Task: estimate the ωB97M-V/SMD//B3LYP-D4 result for the first intermediate in the aqueous cleavage of the Sc-O bond of ScCl2(H2O)-OSc(OH)2(H2O) (a cluster model of Sc2O3) by HF2⁻ (3 further explicit waters, etchant at 1 mol/L, a path on which the metal first binds the new group; at this point: with the bond whole and a new group other than water on the metal).
Answer: Sc-O Wiberg bond order (bond to the leaving group) 0.46, intrinsic atomic orbital charge on the central Sc 1.18 e, intrinsic atomic orbital charge on the leaving O -0.82 e and Sc-F Wiberg bond order (new bond) 0.65

Q: What does ωB97M-V/SMD//B3LYP-D4 give for the third transition state in the aqueous cleavage of the Sc-O bond of Sc(OH)2(H2O)-OSi(OH)3 (a cluster model of a silicate of Sc) by H2O2 (keeping its O-O bond) (3 further explicit waters, etchant at 1 mol/L, a path on which the metal first binds the new group; at this point: 2 H transfers)?
A: The Sc-O Wiberg bond order (bond to the leaving group) is 0.34, the intrinsic atomic orbital charge on the central Sc is 1.36 e and the intrinsic atomic orbital charge on the leaving O is -0.94 e.